DFT results

compound & case & method & remark & E_a,app (from the gas-phase reactant) [eV] \\
\hline
BH₂I* → BHI* + H* on Mo(111) & - & r2SCAN+rVV10//rev-vdW-DF2 & the same calculation in rev-vdW-DF2 missed its lab check; the path may rise further; only an estimate, as no saddle converged; a reactant or product has no intact minimum; further bonds break past the saddle & -0.69 \\
the reaction Ru(cymene)(chd)* → Ru(chd)* + cymene* on Ru(0001) precovered with 0.6 cymene per nm² & 1.59 nm² cell, chd: 1,3-cyclohexadiene, cymene: p-cymene & RPBE//rev-vdW-DF2 & the barrier may be too high, as the path starts above the reactants' lowest state; any barrier to entering the layer is left out & 2.42 \\
NH₃* dissociation into NH₂* + H* on the Rh(111) surface at an acac coverage of 1.3 nm⁻² & 1.57 nm² cell, acac: acetylacetonate & r2SCAN+rVV10//rev-vdW-DF2 & the same calculation in rev-vdW-DF2 missed its lab check on clean surfaces' barriers; any barrier to entering the layer is left out; the slab's lower magnetic state isn't used & 0.05 \\